First-principles data

BaSb (P6<sub>3</sub>/mmc); r2SCAN+D4; average volume per atom 43.6 Å³ per atom